WN (Pm-3m), Ir on N's site, rich limits set by the pure elements or spontaneous vacancies, ignoring other compounds / optB86b-vdW on r2SCAN geometries (remark: not checked against measurements) / heat of solution of bulk iridium at the W-rich limit 3.20 eV / heat of solution of bulk iridium at the N-rich limit 4.28 eV
TiTaN2 (I41/amd), Bi on N's site, an ordered alloy / optB86b-vdW on r2SCAN geometries (remark: not checked against measurements) / solution energy of Bi relative to bulk Bi and N2 12.03 eV
TiAlN2 (#141), Mg_Ti, atomically ordered alloy / optB86b-vdW on r2SCAN geometries (remark: not checked against measurements) / defect formation energy of dissolved Mg, chemical potentials fixed by bulk Mg and bulk Ti 1.03 eV
an extra Ag atom in borosilicate glass with four B to 15 Si, charge +1, Fermi level at mid-gap, mean over cells' lowest sites / r2SCAN+rVV10 on r2SCAN geometries (remark: not checked against measurements; the glass is a bond-switching model) / solution energy referenced to bulk Ag 1.79 eV / insertion energy relative to an isolated Ag atom -1.38 eV
NiSi2 (Fm-3m), interstitial Ir / RPBE on r2SCAN geometries (remark: not checked against measurements; it pushes an atom of Ni off its site) / solution energy of Ir relative to bulk Ir 0.10 eV
rhodium aluminide (#221), Zn_Rh, chemical potentials bounded by the elemental phases or spontaneous vacancy formation, competing compounds not considered / r2SCAN (remark: not checked against measurements) / heat of solution of bulk zinc at the Rh-rich limit 2.61 eV / heat of solution of bulk zinc at the Al-rich limit 0.83 eV
an extra Ru atom in amorphous GeO2, charge +2, Fermi level at mid-gap, mean over cells' lowest sites / HSE06 on r2SCAN geometries (remark: not checked against measurements; a learned potential made the glass) / insertion energy relative to an isolated Ru atom -3.72 eV
tungsten silicide (#139), Sc_W / RPBE on r2SCAN geometries (remark: not checked against measurements; may not be converged with the cell's size) / defect formation energy of dissolved Sc, chemical potentials fixed by bulk Sc and bulk W 0.84 eV
copper (#225), Ca_Cu / r2SCAN (remark: not checked against measurements) / solution energy of Ca relative to bulk Ca 1.40 eV
WC (P-6m2), Zn on C's site, rich limits set by the pure elements or spontaneous vacancies, ignoring other compounds / r2SCAN (remark: not checked against measurements) / heat of solution of bulk zinc at the W-rich limit 6.48 eV / heat of solution of bulk zinc at the C-rich limit 6.94 eV
glassy La2Si2O7, one Ar atom, lowest-energy interstitial site of one cell, centre 2.51 Å from the nearest pristine host atom, shortest contact with the host Ar···O 2.65 Å / rev-vdW-DF2 on r2SCAN+rVV10 geometries (remark: not checked against measurements; a learned potential made the glass) / solution energy E_sol (gas-phase reference, negative = bound) 0.80 eV
tantalum disilicide (#180), Sb_i / RPBE on r2SCAN geometries (remark: not checked against measurements; it pushes an atom of Si off its site) / solution energy of Sb relative to bulk Sb 5.72 eV
an extra Mo atom in amorphous W2C, relaxed from the largest voids, mean over sites / r2SCAN (remark: not checked against measurements; a learned potential made the glass; an estimate, as the glass settled further at some sites) / solution energy referenced to bulk Mo 1.04 eV
Ni3Si (Pm-3m), W on Si's site / RPBE on r2SCAN geometries (remark: not checked against measurements) / defect formation energy of dissolved W, chemical potentials fixed by bulk W and bulk Si 1.58 eV
W2C (P-31m), Ir on W's site / optB86b-vdW on r2SCAN geometries (remark: not checked against measurements) / defect formation energy of dissolved Ir, chemical potentials fixed by bulk Ir and bulk W 1.18 eV
tantalum diboride (#191), Mo_Ta / optB86b-vdW on r2SCAN geometries (remark: not checked against measurements) / defect formation energy of dissolved Mo, chemical potentials fixed by bulk Mo and bulk Ta 1.13 eV